ωB97M-V//r²SCAN+rVV10 predicts that the reaction O-H* + O-Zr(C5H5)(NMe2)2* → (O)2Zr(C5H5)(NMe2)* + HNMe2 (later ligand exchange; following O-H* + ZrCp(NMe2)3 → O-Zr(C5H5)(NMe2)2* + HNMe2; the grafted Zr is bonded to one O of the surface) on amorphous SiO2 with 4.1 OH per nm² (1.45 nm² cell) (remark: r2SCAN+rVV10 missed its lab check on barriers; one patch of a glass that a learned potential made) has an activation energy of 0.49 eV, a ΔE‡_rev (adsorbed products) of 1.08 eV and an overall reaction barrier, maximum energy rise from any state to a subsequent state, including product desorption of 0.64 eV.

RPBE//r²SCAN+rVV10 gives the reaction H* + H* → H2(g) (recombinative desorption; both atoms leave one Si atom) with both atoms from the first of two neighbouring top atoms that aren't dimerised (SiH-H and SiH-H) on hydrogen-terminated Si(001)-2×1 surface (2.36 nm² cell) (remark: r2SCAN+rVV10 missed its lab check on barriers) an activation energy of 1.89 eV and a ΔE‡_rev (adsorbed products) of 0.13 eV.